Simulation summary

Formula, Theory, Remark, log₁₀ of the forward rate constant kf (s⁻¹) at 200 °C, log₁₀ of the forward rate constant kf (s⁻¹) at 300 °C, log₁₀ of the forward rate constant kf (s⁻¹) at 400 °C, "log₁₀(k_−1/s⁻¹), reverse step, per site with θ = 1 for each reacting adsorbate, T = 300 °C"
the reaction cyclo[C(CH2CH3)CH2CH2CH2CH2]* → cyclo[C(CH2CH3)CH2CH2CH2CH]* + H* on Ni/Si-terminated NiSi(010) (axes b < a < c), harmonic transition-state theory on r2SCAN+rVV10//rev-vdW-DF2, the same calculation in rev-vdW-DF2 missed its lab check on barriers, 2.2, 4.1, 5.4, -3.4